First-principles data

Within PBEsol, CoAl4 (Ccce, #68) is found to have a mean density of states in a window of roughly ±0.2 eV centred on EF of 0.665 states/eV per atom.
Ga2B3N4Sb (R3m, #160) was studied in PBE+D3 (remark: doubtful), where its mean density of states in a window of roughly ±0.2 eV centred on EF equals 0.083 states/eV per atom.
HfWN2 (P-3m1, #164) was studied in PBE, where its mean density of states in a window of roughly ±0.2 eV centred on EF equals 0.211 states/eV per atom and its mean Fermi velocity ⟨vF⟩ equals 4.269 10⁵ m/s.
NiFe (P4/nmm) (+2% biaxial strain in the (110) plane) was studied in r²SCAN, where its mean density of states in a window of roughly ±0.2 eV centred on EF equals 0.839 states/eV per atom, its mean Fermi velocity ⟨vF⟩ equals 3.483 10⁵ m/s, its electron spin polarization in an energy window around EF equals -65.42 % and its largest local magnetic moment (spin contribution) equals 2.850 μ_B. In the lab, unstrained Fe0.5Ni0.5 (alloy, Fm-3m) shows an ordered moment of 2.54 μB (single crystal, for Fe, 300 K, disordered, neutron scattering).
TaWMoS6 (P3m1, #156) (ε_biax = +1.5% in the (0001) plane) was studied in r²SCAN, where its mean density of states in a window of roughly ±0.2 eV centred on EF equals 0.261 states/eV per atom.
A sheet of TiSTe (-1.5% uniaxial strain in its plane, at right angles to a shortest lattice vector) was studied in PBE, where its mean density of states in a window of roughly ±0.2 eV centred on EF equals 0.316 states/eV per atom.
Within PBEsol, NaSr2OsS6 (Fm-3m, #225) is found to have a mean density of states in a window of roughly ±0.2 eV centred on EF of 0.877 states/eV per atom.
WVC2 (Pmm2) was studied in optB86b-vdW, where its mean density of states in a window of roughly ±0.2 eV centred on EF equals 0.758 states/eV per atom and its mean Fermi velocity ⟨vF⟩ equals 2.891 10⁵ m/s.
HfCl3 (P63/mcm) (at 1.5 GPa) was studied in PBE+D3(BJ) (remark: doubtful), where its mean density of states in a window of roughly ±0.2 eV centred on EF equals 0.354 states/eV per atom.
Within PBEsol, MgSnAs2 (R3m, #160) (ε_[11-20] = -1.5%, uniaxial) (remark: doubtful: the k-mesh, or the interpolation on it, may be too coarse) is found to have a mean density of states in a window of roughly ±0.2 eV centred on EF of 0.077 states/eV per atom.
Within rev-vdW-DF2, 1T-TaSe2 (-2.25% biaxial strain in (0001), no Poisson relaxation) is found to have a mean density of states in a window of roughly ±0.2 eV centred on EF of 0.478 states/eV per atom, a mean Fermi velocity ⟨vF⟩ of 5.821 10⁵ m/s, a total energy per atom referenced to zero strain of 11.29 meV per atom and a direction-averaged in-plane stress σip (positive for tension) of -3.873 GPa.
Within rSCAN, WN (Fm-3m) is found to have a mean density of states in a window of roughly ±0.2 eV centred on EF of 0.644 states/eV per atom and a mean Fermi velocity ⟨vF⟩ of 8.322 10⁵ m/s.
Within LDA (VWN), Pt2Ni2Ga3Al3 (Pm, #6) (ε_biax = +3% in the (001) plane) is found to have a mean density of states in a window of roughly ±0.2 eV centred on EF of 0.238 states/eV per atom.
Ti2SiGe (P-6m2) (-1.6% biaxial strain in the (0001) plane) was studied in optB88-vdW (remark: doubtful), where its mean density of states in a window of roughly ±0.2 eV centred on EF equals 0.462 states/eV per atom.
Within r²SCAN, HfW4C5 (R-3m, #166) (remark: doubtful) is found to have a mean density of states in a window of roughly ±0.2 eV centred on EF of 0.400 states/eV per atom.
HfWSiPd (Pmmm) (at 10 GPa) was studied in LDA (VWN), where its mean density of states in a window of roughly ±0.2 eV centred on EF equals 0.530 states/eV per atom.